First-principles data

When Ba₂La₄SO₇ (R3m) (+4.5% biaxial strain in the (0001) plane, other dimensions held) is calculated with PET-OMAD-S+D3(BJ) (machine-learned potential), the lowest optical phonon frequency at Γ (imaginary shown as negative) is -37.04 cm^-1.
When Ti2MoSn (Ama2) is calculated with PBEsol, the bulk modulus is 157 GPa.
We ran PET-OMat-S (machine-learned potential) on Mg₃CdHg₂Se₂Te₄ (P1) and found that its G_H is 13.62 GPa, its Young's modulus (Voigt–Reuss–Hill average) is 36.37 GPa, its highest phonon frequency at q = 0 for the cell used in the calculation is 267.0 cm^-1, its E_mix (ref. Cd₂HgSeTe₂ and Mg₂HgSeTe₂, both Cm) is -3.214 meV per atom, its polycrystalline Poisson's ratio ν (Hill average) is 0.335 and its longitudinal sound speed in the polycrystalline material is 3.230 km/s.
When Ga₆N₂P₂SbAs (P1) is calculated with r2SCAN+SOC (remark: doubtful: it includes the strain energy of another functional's geometry), the formation energy per atom is -0.28 eV/atom.
When NbVF₆ (I4/mmm) is calculated with WC, the total magnetic moment per atom is 0.00 Bohr magnetons per atom.
When D03 Fe₃Ga is calculated with HSE06, the lowest optical phonon frequency at Γ (imaginary shown as negative) is 151.9 cm^-1.
We ran PBEsol+D3(BJ) on Ca₃MgCu₂ (P4/mmm) (+0.5% biaxial strain in the (100) plane) and found that its computed electronic band gap is 0.00 eV.
We ran r2SCAN on Ba₄AsCl₅ (Immm) (remark: doubtful) and found that its harmonic mean of the directional hole effective masses is 2.749 mₑ.
We ran r2SCAN on MgCu₂GeTe₃Se (Cm) and found that its mean distance d_avg of the 4 nearest atoms from the Ge site is 2.580 Å.
We ran HSE06 on 8H-zinc monosulfide (-3.6% biaxial strain in the (10-10) plane, other dimensions held) and found that its lowest optical phonon frequency at Γ (imaginary shown as negative) is 31.27 cm^-1.
When ordered Cs₀.₂₅Rb₀.₂₅K₀.₅CdAs (C2/m) is calculated with HSE06, the computed electronic band gap is 0.50 eV.
We ran r2SCAN on hcp MoH and found that its mean density of states in a window of roughly ±0.4 eV centred on E_F is 0.454 states/eV per atom and its highest phonon frequency at q = 0 for the cell used in the calculation is 1100 cm^-1.
When CaZrIr2 (P4/mmm) is calculated with LDA (VWN), the computed electronic band gap is 0.00 eV.
We ran LDA on ordered In₀.₅Al₀.₅P₀.₅Sb₀.₅ (P222₁) and found that its lowest optical phonon frequency at Γ (imaginary shown as negative) is 47.42 cm^-1.
We ran HSE06 on CaAl₂As₂ (R3̄m) and found that its computed minimum direct band gap is 1.593 eV.
When In₇As₂Sb₅ (R3m) (+1.5% uniaxial strain along [11-20], other dimensions held) is calculated with PBEsol, the lowest optical phonon frequency at Γ (imaginary shown as negative) is 20.22 cm^-1.